[SevenNet-l3i5 (machine-learned potential)] cubic AgB2C8CuN8 (F-43m, cubic) (remark: doubtful: the cell and its end members may not have kept one structure): mixing energy relative to CuBC4N4 and AgBC4N4 in the P-43m structure = 22.83 meV per atom